At the scalar-relativistic CCSD(T) level, a single gas-phase pair of neutral Ca and Hf atoms (state: lowest found, energy reference: free atoms) (remark: not checked against measurements) shows an interaction energy (0.45 Å apart) of 2629.2 eV, an interaction energy (0.5 Å apart) of 1875.3 eV, an interaction energy (0.6 Å apart) of 1026.9 eV, an interaction energy (0.7 Å apart) of 601.9 eV, an interaction energy (0.8 Å apart) of 361.9 eV and an interaction energy (0.9 Å apart) of 223.5 eV.

According to scalar-relativistic r²SCAN, a single gas-phase pair of neutral Cr and In atoms (μ < 0 if In is δ−, lowest-energy electronic solution found) has a dipole moment (0.6 Å apart) of 0.10 D, a dipole moment (0.7 Å apart) of -2.33 D, a dipole moment (0.8 Å apart) of -2.41 D, a dipole moment (0.9 Å apart) of -2.90 D, a dipole moment (1 Å apart) of 0.24 D and a dipole moment (1.1 Å apart) of -0.80 D.

At the transition-state theory on r²SCAN+rVV10 level, bis(ethylcyclopentadienyl)ruthenium adsorbed on a full inhibitor layer of pivalic acid (bound by tBuCOOH + NH2* → C5H9O2* + NH3; 3.4 per nm²) on non-crystalline Si$_3$N$_4$ with 4.3 surface NH$_2$ and 4.3 surface NH per square nanometer (lateral cell area: 1.16 nm²) (remark: not checked against measurements; one patch of a glass that a learned potential made; the slab has a lower form; with estimated vibrations) shows a log10 of the rate constant of molecular desorption in s⁻¹ (150 °C) of 12.0.

At the r²SCAN+rVV10 with HSE06 band edges level, Mg on Mo's site in 3R-MoS2 (R3m) (in the growth that favours it most, with chemical potentials relative to the elements of -3.38 eV for Mg and -2.94 eV for Mo) (remark: an unsure finite-size correction; not checked against measurements) shows a formation energy with Fermi level at valence band top (charge -3) of 6.57 eV and a formation energy with Fermi level at valence band top (charge -4) of 8.40 eV.

At the r²SCAN+rVV10 level, interstitial As in γ-InSe (R3m) shows a Bader charge of the As atom (defect charge +1) of -0.42 e, a Bader charge of the As atom (defect charge 0) of -0.73 e and a Bader charge of the As atom (defect charge -1) of -0.98 e.

According to r²SCAN-D4//ωB97X-D3(BJ), the gas-phase dissociative electron attachment e⁻ + SiH(NMe2)3 → SiH(NMe2)2⁻ + NMe2 (remark: not checked against measurements) has a thermochemical threshold energy at 0 K of 2.87 eV.

At the r²SCAN+rVV10//rev-vdW-DF2 level, MoBr$_4$_ads on molybdenum (321) (remark: the same calculation in rev-vdW-DF2 missed its lab check) shows an adsorption energy (negative if bound) of -6.90 eV and a formation energy (against Mo(s), HBr(g) and H2(g)) of -8.13 eV.

According to r²SCAN+rVV10, C adatom on free-standing monolayer 2H-WS$_2$ (remark: the same atoms are lower as another defect; such values missed their lab check) has a transition level above valence band (0/-1) of 2.17 eV, a transition level below conduction band (0/-1) of -0.20 eV and a transition level relative to the vacuum level (0/-1) of -3.78 eV.

At the r2SCAN level, an O vacancy near the interface of a HfO$_2$ and SiO$_2$ bilayer on Si(110), HfO$_2$ outermost (2.9 Å into the amorphous HfO2 from interface 2, the first interface of SiO2 with HfO2, at a site bonded to 4 Hf, Fermi level at the VBM of Si, against O2 molecules) (remark: one site in one model; a nearby site is lower; a lower state of another sort isn't counted; not checked against measurements) shows a formation energy (charge +1) of 5.79 eV and a formation energy (charge 0) of 6.63 eV.

According to HSE06 ΔSCF on r²SCAN geometries, a Zn atom (neighbours O at 1.89, 2.02 and 2.07 Å; H at 1.58 Å; nearest metal Zn at 2.86 Å; 1.58 Å from the defect) at interstitial H (charge -1; as H on metal; nearest metals Zn at 1.6 Å, Zn at 1.9 Å, Zn at 2.4 Å, Zn at 2.4 Å and Zn at 2.9 Å) in amorphous In-Zn oxide (In:Zn = 1:5) (remark: not checked against measurements; a learned potential made the glass; usually not the lowest form at this charge; without the cell's charged background, about 0.2 eV higher per unit of positive charge) has a core-level Zn 2p binding-energy shift (relative to its element's mean in the defect-free film) of -0.05 eV.

At the r²SCAN ΔSCF level, Ge on the Hf site in hafnium silicate (No. 141) (charge 0, atom: O with 1 Si at 1.66 Å, 1 Ge at 1.92 Å and 1 Hf at 2.35 Å, 1.9 Å from the defect) (remark: such values missed their lab check) shows a core-level O 1s binding-energy shift (relative to the perfect crystal) of 0.42 eV, an initial-state part of the O 1s shift (relative to the perfect crystal) of 0.62 eV and a final-state (screening) part of the O 1s shift (relative to the perfect crystal) of -0.20 eV.

According to PBEsol + Landauer transport, the Σ3 (112) symmetric tilt grain boundary about the [1-10] axis in CsCl-type NiAl, with Mn substituting for Ni (GB solute coverage = 1.24 atoms nm⁻²) (remark: the same calculation in r2SCAN missed its lab check on pure metals' clean boundaries; what a magnetic solute adds depends strongly on the functional; may not be converged) has a specific resistance of one spin channel alone (spin up) of 0.599 fΩ m² and a specific resistance of one spin channel alone (spin down) of 1.21 fΩ m².

According to scalar-relativistic r²SCAN, a single gas-phase pair of neutral O and Mo atoms (lowest-energy state found, ratio of the interatomic potential to the unscreened nuclear repulsion) (remark: not checked against measurements) has a screening function (0.15 Å apart) of 0.341, a screening function (0.2 Å apart) of 0.267, a screening function (0.25 Å apart) of 0.210, a screening function (0.3 Å apart) of 0.165, a screening function (0.35 Å apart) of 0.131 and a screening function (0.4 Å apart) of 0.105.

At the harmonic transition-state theory on r²SCAN+rVV10//rev-vdW-DF2 level, the reaction Cu(dmap)2* → Cu(CH3N(CH3)CH2CH(CH2)O)(dmap)* + H* on Al-terminated θ-CuAl2(001) precovered with 1.6 dmap per nm² (1.83 nm² cell, dmap: 1-dimethylamino-2-propoxide) (remark: the same calculation in rev-vdW-DF2 missed its lab check on clean surfaces' barriers; the layer rearranges into a higher form than its reference, and a lower one may exist; the surface itself rearranges; a lower path, on which other bonds change too, may exist; may be too fast, as any rise to the separated fragments isn't counted) shows a log10 of the forward rate constant in s⁻¹ (200 °C) of -8.4, a log10 of the forward rate constant in s⁻¹ (300 °C) of -4.7 and a log10 of the forward rate constant in s⁻¹ (400 °C) of -2.1.

According to r²SCAN+rVV10, one CO2 molecule in Si$_{46}$N$_{32}$C$_{26}$H$_{28}$ model of a-SiCN:H at 21 at% H (guest stationary in the most stable position of one cell, its centre 2.38 Å from the nearest atom of the empty glass, nearest guest–host pair O–H at 2.24 Å) (remark: the glass is a bond-switching model; for the intact gas, which may also react with the glass) has a harmonic wavenumber of the guest with the glass held still (7th highest mode) of 90 cm-1, a harmonic wavenumber of the guest with the glass held still (8th highest mode) of 80 cm-1 and a harmonic wavenumber of the guest with the glass held still (9th highest mode) of 40 cm-1.

According to LAK ΔSCF on r²SCAN geometries, an O atom (neighbours Ga at 1.84 Å (which has 4 O), Ga at 1.86 Å (5 O), Zn at 1.92 Å (5 O)) in amorphous phase of In-Ga-Zn-O with 2:3:1 cation stoichiometry (quenched sample no. 2, free of defects) (remark: not checked against measurements; a learned potential made the glass) has a core-level O 1s binding-energy shift (relative to its element's mean in the defect-free film) of -0.11 eV.